DFT results

| compound | case | functional | remark | result |
|---|---|---|---|---|
| gas-phase dissociation AlH3(SMe2) → AlH2(SMe2) + H | - | CCSD(T)//ωB97X-D3(BJ) | not checked against measurements | bond dissociation energy at 0 K 3.66 eV |
| intermediate in the gas-phase oxidative addition of SiH4 to RhCl(PF3)2 to give RhH(SiH3)Cl(PF3)2 | singlet, both breaking and forming bonds present | ωB97X-D3(BJ) | - | entropy at 298 K and 1 bar relative to the separated reactants -138.9 J/(mol K); total Hirshfeld charge on the first reactant's atoms 0.03 e |
| single Ru atom adsorbed on a two-monolayer pseudomorphic Ru film on Rh(111) | - | r2SCAN+rVV10 | not checked against measurements; the slab's magnetism may be an artefact; the added element's arrangement is assumed | hopping diffusion barrier in the easiest direction 0.522 eV |
| CpH adsorbed on Sc/Si-terminated ScSi(010) (axes c < a < b) | - | rev-vdW-DF2 | this method missed its lab check on binding energies | harmonic free energy of adsorption at 10 Pa (200 °C) -0.22 eV; harmonic free energy of adsorption at 10 Pa (300 °C) 0.04 eV; harmonic free energy of adsorption at 10 Pa (400 °C) 0.29 eV |
| amorphous Ga-Zn oxide (Ga:Zn = 1:2) | O atom (bonded to 1 Ga and 3 Zn at 1.93 to 2.03 Å), defect-free, quenched sample 1 | r2SCAN with semicore states | such values missed their lab check; a learned potential made the glass | quadrupole coupling C_Q of ¹⁷O 1.75 MHz |
| amorphous InGaZnO4 quenched at 270 K/ps | Zn atom (bonded to 3 O and 1 H; to 4 O without the defect; 1.76 Å from the defect) at an O vacancy holding one H (charge -1; as H on metal; the missing O was bonded to 1 In, 1 Ga and 2 Zn; nearest metals Zn at 1.8 Å, In at 2.0 Å, Ga at 2.2 Å, Zn at 2.3 Å and In at 3.4 Å) | DFT (r2SCAN) | such values missed their lab check; a learned potential made the glass; it may ionize in a larger cell; metals trap two of the electrons, and in HSE06 such forms are almost never as stable as charge +1; includes a lasting rearrangement of the glass | quadrupole coupling C_Q of ⁶⁷Zn 18.7 MHz; field-gradient asymmetry η 0.39 |
| aqueous cleavage of the Al-O bond of [AlF2(H2O)3-OH2]⁺ by water | +3 explicit H2O, pure H2O, H2O exchange | B3LYP-D4/C-PCM | this method missed its lab check; ωB97M-V's barriers on metals are below measured ones | Gibbs energy rise at 25 °C (between the two points that set ωB97M-V's barrier) 25.7 kJ/mol |
| amorphous In-Ga-Zn-O (In:Ga:Zn = 2:3:1) | Ga atom (bonded to 4 O; 3.52 Å from the defect) at an O vacancy (charge +2; the missing O was bonded to 1 In and 2 Ga; nearest metals Ga at 2.2 Å, In at 2.3 Å, Ga at 2.4 Å, Ga at 3.4 Å and Zn at 3.5 Å) | DFT (r2SCAN) | such values missed their lab check; a learned potential made the glass | quadrupole coupling C_Q of ⁷¹Ga 9.2 MHz; field-gradient asymmetry η 0.25 |